First-principles data

B2 BaSe, (211) slab, top layer BaSe, then BaSe, from the bulk band edges by HSE06 hybrid DFT -> ionization potential 4.42 eV [lab value: BaSe (cubic, Fm-3m): ionisation energy 4.7 eV (298 K, photoelectric threshold)]